## VNi7As2 (space group I4/mmm)
DFT-r2SCAN results
V 3d PDOS at E_F (states/eV/V atom): 1.40
Ni 3d PDOS at E_F (states/eV/Ni atom): 0.51
As 4s PDOS at E_F (states/eV/As atom): 0.037
As 4p PDOS at E_F (states/eV/As atom): 0.36

## V2RuIr (space group Amm2)
DFT-r2SCAN results
V 3d PDOS at E_F (states/eV/V atom): 0.73
Ru 4d PDOS at E_F (states/eV/Ru atom): 0.38
Ir 5d PDOS at E_F (states/eV/Ir atom): 0.20

## Y2MgHf (space group P4/mmm)
DFT-r2SCAN results
Y 4d PDOS at E_F (states/eV/Y atom): 0.57
Hf 5d PDOS at E_F (states/eV/Hf atom): 0.42

## Ti5FeSb2 (space group I4/mcm)
DFT-r2SCAN results
Ti 3d PDOS at E_F (states/eV/Ti atom): 1.16
Fe 3d PDOS at E_F (states/eV/Fe atom): 0.72
Sb 5s PDOS at E_F (states/eV/Sb atom): 0.009
Sb 5p PDOS at E_F (states/eV/Sb atom): 0.073

## Ca3Pd3Cu (space group Cmcm)
DFT-r2SCAN results
Ca 3d PDOS at E_F (states/eV/Ca atom): 0.30
Pd 4d PDOS at E_F (states/eV/Pd atom): 0.14
Cu 3d PDOS at E_F (states/eV/Cu atom): 0.12

## SrPd2InGa2 (space group P-3m1)
DFT-r2SCAN results
Sr 4d PDOS at E_F (states/eV/Sr atom): 0.30
Pd 4d PDOS at E_F (states/eV/Pd atom): 0.15
In 5s PDOS at E_F (states/eV/In atom): 0.029
In 5p PDOS at E_F (states/eV/In atom): 0.24
Ga 4s PDOS at E_F (states/eV/Ga atom): 0.039
Ga 4p PDOS at E_F (states/eV/Ga atom): 0.33

## Y3Zr2N4 (space group P-3m1)
r²SCAN+rVV10 results
Y 4d PDOS at E_F (states/eV/Y atom): 0.30
Zr 4d PDOS at E_F (states/eV/Zr atom): 0.37
N 2p PDOS at E_F (states/eV/N atom): 0.054

## ScZr2Sb2 (space group P4/mbm)
DFT-r2SCAN results
Sc 3d PDOS at E_F (states/eV/Sc atom): 0.81
Zr 4d PDOS at E_F (states/eV/Zr atom): 0.72
Sb 5s PDOS at E_F (states/eV/Sb atom): 0.009
Sb 5p PDOS at E_F (states/eV/Sb atom): 0.051

## V6RuGe (space group Pm-3)
DFT-r2SCAN results
V 3d PDOS at E_F (states/eV/V atom): 0.87
Ru 4d PDOS at E_F (states/eV/Ru atom): 0.29
Ge 4s PDOS at E_F (states/eV/Ge atom): 0.019
Ge 4p PDOS at E_F (states/eV/Ge atom): 0.096

## Nb2NiSi2 (space group C2/m)
DFT-r2SCAN results
Nb 4d PDOS at E_F (states/eV/Nb atom): 0.29
Ni 3d PDOS at E_F (states/eV/Ni atom): 0.14
Si 3p PDOS at E_F (states/eV/Si atom): 0.039

## Gd6Zn23 (space group Fm-3m)
DFT-r2SCAN results
Gd 5d PDOS at E_F (states/eV/Gd atom): 0.91
Gd 4f PDOS at E_F (states/eV/Gd atom): 0.041
Zn 3d PDOS at E_F (states/eV/Zn atom): 0.009

## Cr3PdPt12 (space group P4/mmm)
DFT-r2SCAN results
Cr 3d PDOS at E_F (states/eV/Cr atom): 1.36
Pd 4d PDOS at E_F (states/eV/Pd atom): 0.92
Pt 5d PDOS at E_F (states/eV/Pt atom): 1.17

## Y4MgRuZn2 (space group R-3m)
DFT-r2SCAN results
Y 4d PDOS at E_F (states/eV/Y atom): 0.76
Ru 4d PDOS at E_F (states/eV/Ru atom): 0.30
Zn 3d PDOS at E_F (states/eV/Zn atom): 0.010

## Sc3RuRh2Al3 (space group P-62m)
DFT-r2SCAN results
Sc 3d PDOS at E_F (states/eV/Sc atom): 0.85
Ru 4d PDOS at E_F (states/eV/Ru atom): 0.52
Rh 4d PDOS at E_F (states/eV/Rh atom): 0.48
Al 3p PDOS at E_F (states/eV/Al atom): 0.65

## La2Ni4AgAs3 (space group P-4m2)
DFT-r2SCAN results
La 5d PDOS at E_F (states/eV/La atom): 0.44
La 4f PDOS at E_F (states/eV/La atom): 0.079
Ni 3d PDOS at E_F (states/eV/Ni atom): 0.59
Ag 4d PDOS at E_F (states/eV/Ag atom): 0.052
As 4s PDOS at E_F (states/eV/As atom): 0.018
As 4p PDOS at E_F (states/eV/As atom): 0.29

## ZrNb4Ru5 (space group P4/mmm)
DFT-r2SCAN results
Zr 4d PDOS at E_F (states/eV/Zr atom): 0.45
Nb 4d PDOS at E_F (states/eV/Nb atom): 1.26
Ru 4d PDOS at E_F (states/eV/Ru atom): 0.82

## Ra2AmB6O12 (space group R-3)
DFT-r2SCAN results
Ra 6d PDOS at E_F (states/eV/Ra atom): 0.003
Am 6d PDOS at E_F (states/eV/Am atom): 0.00
Am 5f PDOS at E_F (states/eV/Am atom): 0.89
B 2p PDOS at E_F (states/eV/B atom): 0.003
O 2p PDOS at E_F (states/eV/O atom): 0.002

## ScNi4Zn (space group F-43m)
DFT-r2SCAN results
Sc 3d PDOS at E_F (states/eV/Sc atom): 0.20
Ni 3d PDOS at E_F (states/eV/Ni atom): 0.72
Zn 3d PDOS at E_F (states/eV/Zn atom): 0.004

## Sr2IrGe2 (space group C2/m)
DFT-r2SCAN results
Sr 4d PDOS at E_F (states/eV/Sr atom): 0.38
Ir 5d PDOS at E_F (states/eV/Ir atom): 0.57
Ge 4s PDOS at E_F (states/eV/Ge atom): 0.024
Ge 4p PDOS at E_F (states/eV/Ge atom): 0.47

## Ti3PdPt2ZnIn2 (space group Amm2)
DFT-r2SCAN results
Ti 3d PDOS at E_F (states/eV/Ti atom): 0.45
Pd 4d PDOS at E_F (states/eV/Pd atom): 0.17
Pt 5d PDOS at E_F (states/eV/Pt atom): 0.20
Zn 3d PDOS at E_F (states/eV/Zn atom): 0.003
In 5s PDOS at E_F (states/eV/In atom): 0.016
In 5p PDOS at E_F (states/eV/In atom): 0.13

## YSc5Ga6 (space group Immm)
DFT-r2SCAN results
Y 4d PDOS at E_F (states/eV/Y atom): 0.50
Sc 3d PDOS at E_F (states/eV/Sc atom): 0.61
Ga 4s PDOS at E_F (states/eV/Ga atom): 0.049
Ga 4p PDOS at E_F (states/eV/Ga atom): 0.16

## CoSeS (space group P213)
DFT-r2SCAN results
Co 3d PDOS at E_F (states/eV/Co atom): 0.40
Se 4p PDOS at E_F (states/eV/Se atom): 0.28
S 3p PDOS at E_F (states/eV/S atom): 0.15

## ScZrAl (space group I4mm)
DFT-r2SCAN results
Sc 3d PDOS at E_F (states/eV/Sc atom): 0.81
Zr 4d PDOS at E_F (states/eV/Zr atom): 0.83
Al 3p PDOS at E_F (states/eV/Al atom): 0.29

## Sr3Ga2Ge4 (space group C2/m)
DFT-r2SCAN results
Sr 4d PDOS at E_F (states/eV/Sr atom): 0.052
Ga 4s PDOS at E_F (states/eV/Ga atom): 0.015
Ga 4p PDOS at E_F (states/eV/Ga atom): 0.023
Ge 4s PDOS at E_F (states/eV/Ge atom): 0.005
Ge 4p PDOS at E_F (states/eV/Ge atom): 0.091

## SrLaRh2In4 (space group Amm2)
DFT-r2SCAN results
Sr 4d PDOS at E_F (states/eV/Sr atom): 0.28
La 5d PDOS at E_F (states/eV/La atom): 0.51
La 4f PDOS at E_F (states/eV/La atom): 0.064
Rh 4d PDOS at E_F (states/eV/Rh atom): 0.38
In 5s PDOS at E_F (states/eV/In atom): 0.056
In 5p PDOS at E_F (states/eV/In atom): 0.32

## BaCaPt8B2 (space group P6/mmm)
DFT-r2SCAN results
Ba 5d PDOS at E_F (states/eV/Ba atom): 0.11
Ca 3d PDOS at E_F (states/eV/Ca atom): 0.060
Pt 5d PDOS at E_F (states/eV/Pt atom): 0.50
B 2p PDOS at E_F (states/eV/B atom): 0.16

## Ti2Fe3Zn (space group P6_3/mmc)
DFT-r2SCAN results
Ti 3d PDOS at E_F (states/eV/Ti atom): 0.74
Fe 3d PDOS at E_F (states/eV/Fe atom): 0.61
Zn 3d PDOS at E_F (states/eV/Zn atom): 0.031

## CaYAg6 (space group Pm-3)
DFT-r2SCAN results
Ca 3d PDOS at E_F (states/eV/Ca atom): 0.98
Y 4d PDOS at E_F (states/eV/Y atom): 1.28
Ag 4d PDOS at E_F (states/eV/Ag atom): 0.037

## ZrRu6P4 (space group P-6m2)
DFT-r2SCAN results
Zr 4d PDOS at E_F (states/eV/Zr atom): 0.18
Ru 4d PDOS at E_F (states/eV/Ru atom): 0.51
P 3p PDOS at E_F (states/eV/P atom): 0.11

## BaCo2B2 (space group I4/mmm)
DFT-r2SCAN results
Ba 5d PDOS at E_F (states/eV/Ba atom): 0.37
Co 3d PDOS at E_F (states/eV/Co atom): 0.44
B 2p PDOS at E_F (states/eV/B atom): 0.16

## Sr3CaMg3 (space group Cmmm)
DFT-r2SCAN results
Sr 4d PDOS at E_F (states/eV/Sr atom): 0.96
Ca 3d PDOS at E_F (states/eV/Ca atom): 0.71

## CuZnSn (space group F-43m)
DFT-r2SCAN results
Cu 3d PDOS at E_F (states/eV/Cu atom): 0.083
Zn 3d PDOS at E_F (states/eV/Zn atom): 0.010
Sn 5s PDOS at E_F (states/eV/Sn atom): 0.056
Sn 5p PDOS at E_F (states/eV/Sn atom): 0.48